{"formula": "W2RuPt", "sg": "Cmmm", "xc": "DFT-PBEsol", "min. optical phonon freq. at Γ (imag. as negative) [cm^-1]": 79.10, "electron-phonon coupling constant λ": 0.360, "electronic mean free path at T = 300 K [nm]": 10.23}
{"formula": "Ag2Zn", "sg": "I4/mmm", "case": "+2.4% biaxial strain in the (100) plane, other dimensions held", "xc": "HSE12s", "min. optical phonon freq. at Γ (imag. as negative) [cm^-1]": 76.07}
{"formula": "NiAs-type BaO", "sg": "P63/mmc", "case": "-1.2% uniaxial strain along [1-100]", "xc": "PBEsol+D3(BJ)+SOC", "min. optical phonon freq. at Γ (imag. as negative) [cm^-1]": 87.11}
{"formula": "CoVGe", "sg": "P63/mmc, no. 194", "case": "-0.8% isotropic strain within the (0001) plane", "xc": "DFT-HSE06", "min. optical phonon freq. at Γ (imag. as negative) [cm^-1]": 22.88}
{"formula": "Mg2GeS4", "sg": "Fd-3m, no. 227", "xc": "DFT-PBEsol", "min. optical phonon freq. at Γ (imag. as negative) [cm^-1]": 98.38}
{"formula": "ZnCuAs", "sg": "P63mc, no. 186", "xc": "DFT-HSE06", "min. optical phonon freq. at Γ (imag. as negative) [cm^-1]": 38.24}
{"formula": "SnZnCl6", "sg": "R-3, no. 148", "xc": "DFT-r2SCAN", "min. optical phonon freq. at Γ (imag. as negative) [cm^-1]": 66.13}
{"formula": "CoCu2In2", "sg": "P3m1", "case": "at 16 GPa", "xc": "DFT-r2SCAN", "remark": "doubtful", "min. optical phonon freq. at Γ (imag. as negative) [cm^-1]": 113.0}
{"formula": "RuNa2Br6", "sg": "R-3, no. 148", "xc": "r²SCAN+rVV10", "remark": "doubtful: the run may have ended in a false, metastable or unconverged electronic or spin state", "min. optical phonon freq. at Γ (imag. as negative) [cm^-1]": -242.8}
{"formula": "Li2SiSSe2", "sg": "Cmc21, no. 36", "case": "same cell size and shape as Li2GeSSe2", "xc": "DFT-PBEsol", "min. optical phonon freq. at Γ (imag. as negative) [cm^-1]": 54.26}
{"formula": "AlIn2P2As", "sg": "Cm, no. 8", "xc": "DFT-r2SCAN", "min. optical phonon freq. at Γ (imag. as negative) [cm^-1]": 46.92}
{"formula": "Ga2Al3PBi4", "sg": "R3m", "case": "on the lattice of Ga2Al3PSb4", "xc": "DFT-r2SCAN", "min. optical phonon freq. at Γ (imag. as negative) [cm^-1]": 23.69}